First-principles data

AMSET without the carriers' screening of phonons (r²SCAN's bands fitted to HSE06's, with spin-orbit coupling) predicts that ZrSnTe3 (Pnma) has a μp at 600 K from AMSET of 12 cm²/(V s), a peak thermoelectric power factor (PF) for holes calculated with AMSET at 600 K of 9.6 μW/(cm K²), a S (AMSET, p = 10¹⁹ cm⁻³, T = 600 K) of 352 μV K⁻¹, a dimensionless figure of merit at 600 K, optimized over hole concentration, for an assumed phonon thermal conductivity of 0.47, an AMSET-calculated p-type mobility at 600 K along the axis with the second-highest mobility of 2 cm²/(V s) and a polar optical phonon scattering rate of holes in the pure crystal at 600 K of 184.0 per ps.
AMSET without the carriers' screening of phonons (r²SCAN's bands fitted to HSE06's, with spin-orbit coupling) gives Ag2ZnSiTe4 (I-4) (temperature: 600, bands: hse06, carriers: holes, doping: 19) a μp at 600 K from AMSET of 45 cm²/(V s), an AMSET-calculated p-type mobility at 600 K along the axis with the second-highest mobility of 43 cm²/(V s), a relative contribution of polar optical phonons to hole scattering in the pure crystal at 600 K of 91 %, a polar optical phonon scattering rate of holes in the pure crystal at 600 K of 65.1 per ps, an AMSET-calculated mobility at 600 K for a hole concentration of 10¹⁹ cm⁻³ of 34 cm²/(V s) and an AMSET electrical conductivity at 600 K for a hole concentration of 10¹⁹ cm⁻³ of 54 S/cm.
AMSET without the carriers' screening of phonons (r²SCAN's bands fitted to HSE06's, with spin-orbit coupling) predicts that Ga2Te3 (Cc) (temperature: 600, bands: hse06, carriers: holes, doping: 19) has a μp at 600 K from AMSET of 44 cm²/(V s), an AMSET-calculated p-type mobility at 600 K along the axis with the second-highest mobility of 30 cm²/(V s), a relative contribution of polar optical phonons to hole scattering in the pure crystal at 600 K of 91 %, a polar optical phonon scattering rate of holes in the pure crystal at 600 K of 82.7 per ps, an AMSET-calculated mobility at 600 K for a hole concentration of 10¹⁹ cm⁻³ of 35 cm²/(V s) and an AMSET electrical conductivity at 600 K for a hole concentration of 10¹⁹ cm⁻³ of 56 S/cm.
AMSET without the carriers' screening of phonons (r²SCAN's bands fitted to HSE06's, with spin-orbit coupling) predicts that InSbS (C2/m) has a μp at 600 K from AMSET of 19 cm²/(V s), a S (AMSET, p = 10¹⁹ cm⁻³, T = 600 K) of 371 μV K⁻¹, an AMSET-calculated p-type mobility at 600 K along the axis with the second-highest mobility of 9 cm²/(V s), a polar optical phonon scattering rate of holes in the pure crystal at 600 K of 111.9 per ps, a relative contribution of polar optical phonons to hole scattering in the pure crystal at 600 K of 79 % and an AMSET electrical conductivity at 600 K for a hole concentration of 10¹⁹ cm⁻³ of 25 S/cm.